First-principles data

Within DFT (PBEsol), the band of the bend of SiH bonded to three Si (4 modes per cell) at the reacting site before the step H* + H* → H2(g) (at two bonded surface atoms (Si-H and Si-H)) on H-covered Si(110) (1.3 nm² cell) is found to have a mean harmonic wavenumber weighted by IR intensity of 595 cm⁻¹. an extra Zn atom in silicon-rich hydrogenated amorphous silicon nitride (SiN:H) with 13% H (mean over cells' lowest sites) was studied in r2SCAN meta-GGA (remark: not checked against measurements; the glass is a bond-switching model), where its charge-state transition level (0/2+) referenced to the VBM equals 0.37 eV.